| compound | space group | method | E_form [eV/atom] |
|---|---|---|---|
| Zn2GeSiP4 | I-4 | r2SCAN meta-GGA | -0.35 |